When the Cd_Ga defect in monoclinic Ga2O3 (charge +1, spin 1, on the Ga site with 6 O at a mean 2.00 Å, about Cs symmetry, nucleus: Cd with 6 O at 2.06 to 2.20 Å, part of the defect, 2.17 Å from the atom with the most spin) is calculated with r2SCAN on HSE06 geometries (remark: the isotropic part lacks core polarization), the ¹¹¹Cd isotropic hyperfine coupling constant is 350 MHz and the axial hyperfine parameter b of ¹¹¹Cd (defined by A∥ = a + 2b) is 8.96 MHz.